First-principles data

We ran r²SCAN on WIr2 (Pbcm) and found that its bulk modulus is 363 GPa.

When Cu₂GeO₃ (Pma2) is calculated with r²SCAN, the bulk modulus is 55 GPa.

When YCF (C2/m) is calculated with r²SCAN, the bulk modulus is 77 GPa.

When Ga2N (R3m) is calculated with r²SCAN, the bulk modulus is 122 GPa.

We ran r²SCAN on Y2Ga2Sb (R-3m) and found that its bulk modulus is 71 GPa.

We ran r²SCAN on Sc3Pd4Ge (Im-3m) and found that its bulk modulus is 123 GPa.

We ran r2SCAN+rVV10 on Li₆Bi₈O₂₂(O₂) (P1̄) and found that its bulk modulus is 72 GPa.

We ran r²SCAN on the thallium osmium oxide Tl₂OsO₅ (P2₁/c) and found that its bulk modulus is 18 GPa.

When the lanthanum molybdenum oxide La₃MoO₇ (P2₁2₁2₁) is calculated with r2SCAN+U, the bulk modulus is 118 GPa.

When TiFeCo₂ intermetallic (Fm3̄m) is calculated with r²SCAN, the bulk modulus is 180 GPa.

We ran r2SCAN+rVV10 on the barium iridium oxide Ba₃IrO₆ (P2₁/c) and found that its bulk modulus is 100 GPa.

When Bi₂MgCdZnBr₁₂ (P312) is calculated with r²SCAN, the bulk modulus is 11 GPa.

When MgHfGe₃O₉ (P1̄) is calculated with r²SCAN, the bulk modulus is 211 GPa.

We ran r²SCAN on the nickel rhodium selenide Ni₃RhSe₈ (R3̄) and found that its bulk modulus is 78 GPa.

We ran r2SCAN+U on Ca₇BeMn₈Te₈O₄₈ (P1) and found that its bulk modulus is 112 GPa.

When the bismuth tin selenide BiSnSe₃ (P2₁/m) is calculated with r2SCAN+rVV10, the bulk modulus is 37 GPa.

When 1T-SiTe2 (P-3m1) is calculated with r2SCAN+D4, the bulk modulus is 31 GPa.

When the tungsten aluminum carbide W₆Al₂C₅ (P6₃/mmc) is calculated with r²SCAN, the bulk modulus is 287 GPa.

We ran r²SCAN on Ni₂₆Pt₅AuGe₃₁B (Pm) and found that its bulk modulus is 149 GPa.

When MgZnSiO₄ (Pnma) is calculated with r²SCAN, the bulk modulus is 142 GPa.

We ran r2SCAN+rVV10 on the silver gold tantalum telluride AgAu₂TaTe₄ (P4̄2m) and found that its bulk modulus is 29 GPa.

We ran r²SCAN on Mg₃Pt intermetallic (P6₃cm) and found that its bulk modulus is 76 GPa.

We ran r2SCAN+U on Lu6CoV5O24 (F222) and found that its bulk modulus is 148 GPa.

When Na4Mg2Sn6B9N9Se10S6 (P-6m2) is calculated with r2SCAN+rVV10, the bulk modulus is 51 GPa.

We ran r2SCAN+rVV10 on the zinc beryllium sulfide Zn₂BeS₃ (Cmc2₁) and found that its bulk modulus is 87 GPa.

We ran r²SCAN on MnAl30GeO48 (P1) and found that its bulk modulus is 251 GPa.

When Sm3Er2Pt2Pb (I-42m) is calculated with r²SCAN, the bulk modulus is 65 GPa.

When WPd₈ intermetallic (I4/mmm) is calculated with r²SCAN, the bulk modulus is 205 GPa.

We ran r2SCAN+rVV10 on the indium chloride InCl (Pm3̄m) and found that its bulk modulus is 30 GPa.

We ran r2SCAN+rVV10 on Mo2OsAs7 (I4/mmm) and found that its bulk modulus is 165 GPa.

When the magnesium silicide Mg₃Si₂ (P4/mbm) is calculated with r²SCAN, the bulk modulus is 64 GPa.

When Sc₂ZrWOs₄ intermetallic (P4/mmm) is calculated with r²SCAN, the bulk modulus is 234 GPa.